| Formula | Symmetry | Method | Result |
|---|---|---|---|
| PbSnSe<sub>2</sub> | P4/mmm | r2SCAN+rVV10 | 4p orbital population per Se atom (occupied states) 4.5; barycentre of the filled part of the Se 4p band referenced to the Fermi energy -3.26 eV |
| MnFeSb | F-43m | r2SCAN+SOC | spin magnetization 0.44 T |
| KAg<sub>3</sub>HfS<sub>4</sub> | P-43m | r2SCAN+SOC | depth of the split-off band below the valence-band maximum 0.072 eV; VB spin splitting 0.00 meV; conduction-band spin splitting 0.00 meV |
| RbLiSeO<sub>4</sub> | P6<sub>3</sub> | DFT-HSE06 | calculated direct band gap 6.19 eV; calculated E<sub>g</sub> (with SOC) 6.12 eV |